DFT results

Task: estimate the DFT (r2SCAN) result for neutral interstitial La in ScLaSi2O7 (space group C2, No. 5) (supercell of 33 atoms).
Answer: net spin moment of the cell 1 μB and largest spin moment on one atom 0.210 μB

Q: What does PBE+D3 give for a neutral vacant C site (site 3 of 4) in SnSi5C6 (space group R3, No. 146) (supercell of 24 atoms) (remark: doubtful)?
A: The net spin moment of the cell is 0.138 μB and the largest spin moment on one atom is 0.048 μB.

Q: What does PBE+D4 give for a neutral vacant Cl site in Ca2AsCl (space group P3m1, No. 156) ((0001) biaxial strain ε = +1.5% (indexed on the ordered crystal's axes), 36 atoms per cell) (remark: doubtful)?
A: The net spin moment of the cell is 0.018 μB and the largest spin moment on one atom is 0.007 μB.

Task: estimate the DFT (r2SCAN) result for substitutional Y on the Ba site in cotunnite-type BaH2 (sublattice concentration 1/8) (remark: doubtful).
Answer: net spin moment of the cell 0.998 μB

Task: estimate the DFT-PBEsol result for a neutral K-on-Mg antisite in MgK6O4 (space group P6_3mc, No. 186) (supercell of 44 atoms).
Answer: net spin moment of the cell 0.963 μB and largest spin moment on one atom 0.205 μB

Q: What does revTPSS give for a neutral vacant F site (site 2 of 3) in InBF4 (space group Pnma, No. 62) (supercell of 24 atoms)?
A: The net spin moment of the cell is 1 μB and the largest spin moment on one atom is 0.209 μB.

Q: What does revTPSS give for substitutional Mn on the Sc site (site 3 of 3) in AlSc3YN5 (space group Cm, No. 8) (sublattice concentration 1/9) (remark: doubtful: the moment doesn't fit the electron count, so bands are partly filled on this k-mesh)?
A: The net spin moment of the cell is 3.756 μB and the largest spin moment on one atom is 3.393 μB.

Q: What does vdW-DF2 give for O substituting for F in CrF3 (space group R-3c) (1 in 24)?
A: The net spin moment of the cell is 23 μB and the largest spin moment on one atom is 2.739 μB.

Task: estimate the PBE+D3(BJ) result for substitutional Sb on the Se site (site 2 of 4) in WSSe (space group P3m1, No. 156) (sublattice concentration 1/12) (remark: doubtful).
Answer: net spin moment of the cell 0.088 μB and largest spin moment on one atom 0.011 μB

Q: What does DFT (LDA) give for a neutral vacant C site in CaC2 (space group I4/mmm, No. 139) (supercell of 48 atoms) (remark: doubtful: the moment doesn't fit the electron count, so bands are partly filled on this k-mesh)?
A: The net spin moment of the cell is 2.148 μB and the largest spin moment on one atom is 1.868 μB.

Task: estimate the PW91 result for substitutional Al on the Si site in 3C-SiC (space group F-43m, No. 216) (sublattice concentration 1/16) (remark: doubtful).
Answer: net spin moment of the cell 0.293 μB and largest spin moment on one atom 0.024 μB

Q: What does revTPSS give for a neutral Cu interstitial defect in ZnLi6Cl8 (space group Fm-3m, No. 225) (supercell of 30 atoms) (remark: doubtful)?
A: The net spin moment of the cell is 0.111 μB and the largest spin moment on one atom is 0.044 μB.

Q: What does DFT (LDA) give for substitutional Pb on the In site (site 2 of 3) in AlIn3Sc2N6 (space group Pm, No. 6) (sublattice concentration 1/6) (remark: doubtful)?
A: The net spin moment of the cell is 0.000 μB and the largest spin moment on one atom is 0.000 μB.

Task: estimate the DFT-PBEsol result for substitutional Cd on the Ga site (site 2 of 2) in AlGa2ScO6 (space group R3, No. 146) (sublattice concentration 1/8) (remark: doubtful).
Answer: net spin moment of the cell 0.999 μB

Task: estimate the PBE+D3(BJ) result for a neutral In vacancy (site 3 of 4) in In4GaAlN6 (space group P3m1) (36-atom cell) (remark: doubtful: the moment doesn't fit the electron count, so bands are partly filled on this k-mesh).
Answer: net spin moment of the cell 2.019 μB and largest spin moment on one atom 0.471 μB

Task: estimate the PBE+D3(BJ) result for a neutral vacant S site (site 2 of 3) in ZrHfS3Se (space group P3m1, No. 156) (supercell of 24 atoms) (remark: doubtful: the moment doesn't fit the electron count, so bands are partly filled on this k-mesh).
Answer: net spin moment of the cell 1.116 μB and largest spin moment on one atom 0.121 μB

Q: What does DFT (r2SCAN) give for a neutral vacant Sn site in SnSi7 (space group P-43m, No. 215) (supercell of 64 atoms) (remark: doubtful)?
A: The net spin moment of the cell is 0.497 μB and the largest spin moment on one atom is 0.039 μB.

Q: What does DFT-PBE give for a neutral vacant Ge site in α-cristobalite GeO2 (space group P4_12_12, No. 92) (supercell of 24 atoms)?
A: The net spin moment of the cell is 4 μB and the largest spin moment on one atom is 0.596 μB.

Task: estimate the DFT-PBEsol result for a neutral vacant Hf site (site 1 of 2) in Hf2SnSiO8 (space group Imm2, No. 44) (supercell of 24 atoms) (remark: doubtful: the moment doesn't fit the electron count, so bands are partly filled on this k-mesh).
Answer: net spin moment of the cell 2.563 μB and largest spin moment on one atom 0.432 μB

Q: What does revPBE give for substitutional Nb on the Ge site in scheelite-type HfGeO4 (sublattice concentration 1/4)?
A: The net spin moment of the cell is 1 μB and the largest spin moment on one atom is 0.727 μB.

Q: What does DFT (r2SCAN) give for substitutional Sb on the S site (site 2 of 3) in Mg7S6Se (space group Imm2, No. 44) (8.33% Sb-doped)?
A: The net spin moment of the cell is 1 μB and the largest spin moment on one atom is 0.293 μB.

Task: estimate the DFT (r2SCAN) result for a neutral Cu-on-Se antisite in chalcopyrite InCuSe2 (supercell of 32 atoms) (remark: doubtful).
Answer: net spin moment of the cell 0.917 μB

Q: What does DFT (LDA) give for substitutional P on the S site in Zn2Mg2SSe3 (space group P3m1, No. 156) (sublattice concentration 1/4) (remark: doubtful: the moment doesn't fit the electron count, so bands are partly filled on this k-mesh)?
A: The net spin moment of the cell is 0.778 μB and the largest spin moment on one atom is 0.421 μB.

Q: What does HSE03 give for a neutral vacant In site in luzonite-type GaIn3As4 (space group P-43m, No. 215) (supercell of 32 atoms) (remark: doubtful)?
A: The net spin moment of the cell is 3 μB.